Calculated properties

| formula | space group | theory | unit-cell edge length a [angstrom] | c-axis length [angstrom] | D_calc [g/cm³] | mean nearest-neighbour distance [angstrom] | min. C–1NN distance [angstrom] | maximum distance from C to its first-shell neighbors [angstrom] |
|---|---|---|---|---|---|---|---|---|
| hexagonal tungsten molybdenum carbide WMo₂C₃ | No. 187 | r²SCAN | 2.915 | 8.483 | 10.95 | 2.198 | 2.196 | 2.199 |